Computed values

Within HSE06+D3, rhombohedral AsSe₃Si (space group R3̄, rhombohedral) is found to have a calculated Eg of 1.41 eV.
Within r²SCAN+rVV10, Au4SiSe4 (space group Pban) is found to have a ΔHf of -0.14 eV atom⁻¹.